Computed values

Formula  Symmetry  Case  Method  Remark  Result
Se4SnZr  -  atomically thin sheet, uniaxial strain ε_yy = -2.4%, y in-plane and ⊥ shortest lattice vector  DFT (PBEsol)  -  D(E) averaged from about 0.2 eV below to about 0.2 eV above E_F 0.214 states/eV per atom
dipotassium hexachlorotungstate  Fm-3m  -  DFT (r2SCAN)  -  D(E) averaged from about 0.2 eV below to about 0.2 eV above E_F 1.155 states/eV per atom
titanium disulphide  P-3m1  +3% (0001) biaxial strain, out-of-plane dimension fixed  PW91  doubtful  D(E) averaged from about 0.2 eV below to about 0.2 eV above E_F 0.138 states/eV per atom
NbS2  -  sheet  DFT (PBEsol)  -  D(E) averaged from about 0.2 eV below to about 0.2 eV above E_F 0.837 states/eV per atom; average in-plane Young's modulus of the sheet 94.32 N/m
AgCs2F6K  Fm-3m  -  rSCAN  -  D(E) averaged from about 0.2 eV below to about 0.2 eV above E_F 1.046 states/eV per atom
Hf2Ni  I4/mcm  -  DFT (PBEsol)  -  D(E) averaged from about 0.2 eV below to about 0.2 eV above E_F 0.952 states/eV per atom; ħω_p (directional average) 2.309 eV; basal-plane Drude plasma energy ħω_p 2.275 eV; orientationally averaged ρλ figure of merit 20.04 10⁻¹⁶ Ω m²; resistivity–mean free path product in the basal plane 20.60 10⁻¹⁶ Ω m²; ρ_0 × λ (∥ c) 19.00 10⁻¹⁶ Ω m²
AuLiZn2  Fm-3m  constrained to the AuScZn2 lattice  DFT (PBEsol)  -  D(E) averaged from about 0.2 eV below to about 0.2 eV above E_F 0.278 states/eV per atom; average Fermi velocity 11.84 10⁵ m/s
rock-salt ZrN  Fm-3m  -3% biaxial strain in the (001) plane  DFT (LDA)  -  D(E) averaged from about 0.2 eV below to about 0.2 eV above E_F 0.300 states/eV per atom; average Fermi velocity 10.82 10⁵ m/s; energy difference ΔE with respect to the unstrained lattice 50.76 meV per atom; mean in-plane stress σ_∥ (positive = tensile) -25.28 GPa
CdI2-type platinum(IV) selenide  -  (0001) biaxial strain, ε = +1.6%  optB88-vdW  doubtful: it relaxed to a cell whose proportions differ from the given one's by over 8%  D(E) averaged from about 0.2 eV below to about 0.2 eV above E_F 0.203 states/eV per atom; energy difference ΔE with respect to the unstrained lattice 5.663 meV per atom; mean in-plane stress σ_∥ (positive = tensile) 2.417 GPa
N3Nb2Ta  P-6m2  (0001) biaxial strain, ε = +0.75%  DFT (PBE)  -  D(E) averaged from about 0.2 eV below to about 0.2 eV above E_F 0.093 states/eV per atom
AlBP2  C2/m  -  DFT (LDA)  -  D(E) averaged from about 0.2 eV below to about 0.2 eV above E_F 0.241 states/eV per atom
MoN2Ti  P-3m1  under uniaxial strain of +1% in the [1-100] direction  DFT (PBE)  -  D(E) averaged from about 0.2 eV below to about 0.2 eV above E_F 0.307 states/eV per atom; average Fermi velocity 3.486 10⁵ m/s; energy difference ΔE with respect to the unstrained lattice 1.319 meV per atom; uniaxial tensile stress (negative in compression) 4.344 GPa